Simulation summary

* *Ta(NH)I5 + *H → *Ta(NH)I4 + *HI step over N-terminated ε-phase TaN(10-11): harmonic transition-state theory on RPBE//rev-vdW-DF2 (remark: a pose with a barely broken bond is lower; the barrier may be far too high, as the path may not begin at the reactant's lowest pose; probably too high; only an estimate, as no saddle converged) log10 of the site-normalized forward rate constant in s⁻¹ at unit coverages, 200 °C -0.9, log10 of the site-normalized forward rate constant in s⁻¹ at unit coverages, 300 °C 1.9, log10 of the site-normalized forward rate constant in s⁻¹ at unit coverages, 400 °C 3.9
* elementary step CH3C(C)NC* → CH3CC* + CN* on CoAl(110) with mixed Al/Co termination: harmonic transition-state theory on optB88-vdW//rev-vdW-DF2 (remark: the same calculation in rev-vdW-DF2 missed its lab check on barriers; the program warned about an electronic state) lg(k_fwd/s⁻¹) at 200 °C 4.9, lg(k_fwd/s⁻¹) at 300 °C 6.3, lg(k_fwd/s⁻¹) at 400 °C 7.2
* reaction Ru(CH2CHCHCH2)(PhEt)* + O* → Ru(CH2CHCCH2)(PhEt)* + OH* on Ru(10-15), PhEt: ethylbenzene: harmonic transition-state theory on RPBE//rev-vdW-DF2 log10 of the site-normalized forward rate constant in s⁻¹ at unit coverages, 200 °C -10.9, log10 of the site-normalized forward rate constant in s⁻¹ at unit coverages, 300 °C -6.9, log10 of the site-normalized forward rate constant in s⁻¹ at unit coverages, 400 °C -4.0, log10 of the backward rate constant in site⁻¹ s⁻¹ at 300 °C and unit coverages -12.0
* the reaction Mo(NH)(CO)* → Mo(CO)* + NH* on Mo/N-terminated β-Mo2N(001): harmonic transition-state theory on rev-vdW-DF2 (remark: this method missed its lab check on barriers) lg(k_fwd/s⁻¹) at 200 °C 4.2, lg(k_fwd/s⁻¹) at 300 °C 5.8, lg(k_fwd/s⁻¹) at 400 °C 7.0, log10 of the backward rate constant in site⁻¹ s⁻¹ at 300 °C and unit coverages 9.2